Computed values

Within MACE-MPA-0 (machine-learned potential), hexagonal Pb2Mo in P6_222, no. 180 is found to have an atomic volume of 22.6 A^3/atom.

Within DFT-PBE, a (10-10)-oriented rhombohedral CuAl surface in R-3m, no. 166 (d_slab = 5.6 Å) is found to have a WF of 4.36 eV.

β-potassium bismuth disulfide was studied in DFT-r2SCAN, where its formation energy per atom equals -0.95 eV per atom.

monoclinic ZrTiSi4 in Pm, no. 6 was studied in DFT-r2SCAN, where its electronic density of states near the Fermi level (within about 0.4 eV) equals 0.249 states/eV per atom.

Within DFT-PBEsol, a (1 1 0)-oriented tetragonal germanium(IV) oxide surface (d_slab = 9.5 Å) is found to have a conduction band minimum below the vacuum level of 6.56 eV.

a (1 1 0)-oriented full-Heusler Co2VSi surface (d_slab = 6.0 Å) was studied in DFT-PBE, where its WF equals 4.59 eV.

a (10-10)-oriented trigonal Ti3CN2 surface in P-3m1, no. 164 (d_slab = 5.2 Å) was studied in DFT-PBEsol (remark: doubtful: the average over energy may be far from the value at the Fermi level itself, and can even change the other way), where its electronic density of states near the Fermi level (within about 0.2 eV) equals 0.489 states/eV per atom.

A neutral tellurium vacancy (V_Te) (next to 3 Bi) in a sheet of Bi2Sb2Se3Te3 (periodic cell with 20 atoms) was studied in HSE06@PBE (remark: doubtful), where its conduction band minimum below the vacuum level equals 4.52 eV.